{"compound": "short-circuited TiN(111)/Hf0.5Zr0.5O2(001)/TiN(111) capacitor with a polar Pca2_1 film and Ti-terminated electrodes", "system": "8 cation planes thick, ordered alloy, rock-salt TiN strained to fit the film, single domain, polarization counted from cubic fluorite, with Ga in place of all the outermost cations and 1/2 O removed for each outermost cation at its top interface", "method": "spin-polarized r²SCAN+rVV10 on geometries relaxed without spin", "remark": "not checked against measurements; an interface reacted", "energy difference between the polarities (polarized up minus down) [J/m²]": -0.89}